{"formula": "MgZnTe2", "sg": "Cm", "xc": "PET-OMat-S (machine-learned potential)", "mean atomic volume [Å³ per atom]": 32.0}
{"formula": "In3Li5O4", "sg": "C2/m", "xc": "DFT-PBEsol", "mean atomic volume [Å³ per atom]": 14.6}
{"formula": "V2WMoSe8", "sg": "P-6m2", "xc": "rev-vdW-DF2", "mean atomic volume [Å³ per atom]": 20.3}
{"formula": "GeSiO4", "sg": "Cmmm", "case": "+1% uniaxial deformation along [100]", "xc": "DFT (LDA)", "mean atomic volume [Å³ per atom]": 8.5}